According to ωB97M-V//ωB97X-D3(BJ), the gas-phase dissociation In(NMe2)⁻ → In + NMe2⁻ (remark: not checked against measurements; more diffuse functions might bind the anion more) has a reaction energy for dissociation at 0 K of 2.07 eV.

According to ωB97M-V//ωB97X-D3(BJ), the gas-phase dissociation Ga(vinyl)2⁻ → Ga(vinyl)⁻ + C2H3 (remark: not checked against measurements) has a reaction energy for dissociation at 0 K of 3.02 eV.